formula & symmetry & case & theory & result \\
\hline
LiNbO3-type O₃TiZn & - & substitutional Cu on the Zn site (CuZn) & the study of a defect (r2SCAN, against HSE06's band edges) & E_f(defect) at EF = (EV + EC)/2 for the most favorable chemical potentials 0.43 eV \\
YAl7N8 & Cm & Ca on Y's site & the study of a defect (r2SCAN, against HSE06's band edges, with one trapped carrier's self-interaction removed) & E_f(defect) at EF = (EV + EC)/2 for the most favorable chemical potentials 0.39 eV \\
tetragonal CdMg₂Te₅Zn₂ & I-4m2, #119 & substitutional In on the Mg site (InMg) & the study of a defect (r2SCAN+rVV10, against HSE06's band edges, with one trapped carrier's self-interaction removed) & E_f(defect) at EF = (EV + EC)/2 for the most favorable chemical potentials 0.29 eV; defect formation energy at mid-gap on the lowest-energy site under the most favorable growth conditions 0.29 eV \\
tetragonal La₂MgO₂Se₂ & P-4m2, #115 & substitutional Sr on the La site (SrLa) & the study of a defect (r2SCAN, against HSE06's band edges, with one trapped carrier's self-interaction removed) & E_f(defect) at EF = (EV + EC)/2 for the most favorable chemical potentials 0.79 eV \\
orthorhombic CaF₂ & Pnma, #62 & Cu at an interstitial site (Cuᵢ) & the study of a defect (r2SCAN, against HSE06's band edges) & E_f(defect) at EF = (EV + EC)/2 for the most favorable chemical potentials 3.98 eV; formation energy of interstitial Cu at mid-gap, referenced to elemental Cu 3.98 eV \\
orthorhombic BiCsHgSe₃ & Cmcm, #63 & N at an interstitial site (Nᵢ) & the study of a defect (r2SCAN+rVV10, against HSE06's band edges) & E_f(defect) at EF = (EV + EC)/2 for the most favorable chemical potentials 3.82 eV; interstitial E_f at EF = Eg/2 (elemental chemical potential) 2.79 eV \\
monoclinic Se₂TeZn₃ & Cc, #9 & substitutional Ag on the Zn site (AgZn) & the study of a defect (r2SCAN+rVV10, against HSE06's band edges, with one trapped carrier's self-interaction removed) & E_f(defect) at EF = (EV + EC)/2 for the most favorable chemical potentials 0.49 eV; defect formation energy at mid-gap on the lowest-energy site under the most favorable growth conditions 0.41 eV \\
zinc-blende GaN & - & Co at an interstitial site (Coᵢ) & the study of a defect (r2SCAN, against HSE06's band edges) & E_f(defect) at EF = (EV + EC)/2 for the most favorable chemical potentials 4.48 eV; interstitial E_f at EF = Eg/2 (elemental chemical potential) 4.37 eV \\
orthorhombic Al₂O₅Sn & Cmcm, #63 & Mg at an interstitial site (Mgᵢ) & the study of a defect (r2SCAN, against HSE06's band edges, with one trapped carrier's self-interaction removed) & E_f(defect) at EF = (EV + EC)/2 for the most favorable chemical potentials 0.36 eV; interstitial E_f at EF = Eg/2 (elemental chemical potential) -3.08 eV \\
tetragonal OTeTh & P4/nmm, #129 & substitutional F on the O site (FO) & the study of a defect (r2SCAN+rVV10, against HSE06's band edges) & E_f(defect) at EF = (EV + EC)/2 for the most favorable chemical potentials -0.48 eV \\
MgZnSi2As4 & I-4 & B on Si's site & the study of a defect (r2SCAN, against HSE06's band edges) & E_f(defect) at EF = (EV + EC)/2 for the most favorable chemical potentials 0.95 eV \\
orthorhombic OSn & Pmn2₁, #31 & substitutional Cu on the Sn site (CuSn) & the study of a defect (r2SCAN+rVV10, against HSE06's band edges) & E_f(defect) at EF = (EV + EC)/2 for the most favorable chemical potentials 1.94 eV \\
monoclinic Ba₂Bi₂O₅ & P2₁/c, #14 & Ni at an interstitial site (Niᵢ) & the study of a defect (r2SCAN, against HSE06's band edges) & E_f(defect) at EF = (EV + EC)/2 for the most favorable chemical potentials 1.33 eV; interstitial E_f at EF = Eg/2 (elemental chemical potential) 1.33 eV \\
orthorhombic O₁₂Ti₃W₂ & Pbcn, #60 & Cu at an interstitial site (Cuᵢ) & the study of a defect (r2SCAN, against HSE06's band edges) & E_f(defect) at EF = (EV + EC)/2 for the most favorable chemical potentials -0.90 eV; interstitial E_f at EF = Eg/2 (elemental chemical potential) -0.90 eV \\
BiS2 & C2/m & Lu on Bi's site & the study of a defect (r2SCAN+rVV10, against HSE06's band edges) & E_f(defect) at EF = (EV + EC)/2 for the most favorable chemical potentials 0.40 eV \\
tetragonal GeS₂ & I-42d, #122 & F at an interstitial site (Fᵢ) & the study of a defect (r2SCAN, against HSE06's band edges) & E_f(defect) at EF = (EV + EC)/2 for the most favorable chemical potentials 1.32 eV; interstitial E_f at EF = Eg/2 (elemental chemical potential) -1.54 eV \\